* MgZnO2 in P3m1, No. 156: WC (remark: doubtful: it includes the strain energy of another functional's geometry) energy per atom referenced to the P4/mmm structure 6.11 meV atom⁻¹
* RhPt in R-3m, No. 166: hybrid DFT (HSE06) (remark: doubtful: it includes the strain energy of another functional's geometry) energy per atom referenced to the P4/mmm structure 2.92 meV atom⁻¹
* BaSrTe2 in R-3m, No. 166: PET-MAD-S 1.6 (machine-learned potential) energy per atom referenced to the P4/mmm structure -17.58 meV atom⁻¹
* Mg3BN3 in P63/mmc, No. 194: hybrid DFT (HSE06) (remark: doubtful: it includes the strain energy of another functional's geometry) energy per atom referenced to the P4/mmm structure -53.49 meV atom⁻¹
* Nb3In in Cmmm, No. 65: hybrid DFT (HSE06) (remark: doubtful: it includes the strain energy of another functional's geometry) energy per atom referenced to the P4/mmm structure 84.98 meV atom⁻¹
* Sr2SSe in R-3m, No. 166: DFT-LDA (remark: doubtful: it includes the strain energy of another functional's geometry) energy per atom referenced to the P4/mmm structure -8.80 meV atom⁻¹
* TaIr in Cmcm: DFT (PBEsol) energy per atom referenced to the P4/mmm structure 31.17 meV atom⁻¹, polycrystalline Poisson's ratio ν (Hill average) 0.348, vL (polycrystal) 4.614 km/s, polycrystalline transverse sound velocity 2.229 km/s, Debye temperature ΘD from the average sound velocity 295.3 K
* SrCaTe2 in R-3m, No. 166: optB88-vdW energy per atom referenced to the P4/mmm structure -14.93 meV atom⁻¹
* Sr2SeTe in R3m, No. 160: DFT (PBEsol) energy per atom referenced to the P4/mmm structure 42.25 meV atom⁻¹
* Nb3Ru in Fm-3m: hybrid DFT (HSE06) (remark: doubtful: it includes the strain energy of another functional's geometry) energy per atom referenced to the P4/mmm structure 26.38 meV atom⁻¹
* Pt2CuAl in Fm-3m, No. 225: PET-OMAD-S (machine-learned potential) energy per atom referenced to the P4/mmm structure 42.07 meV atom⁻¹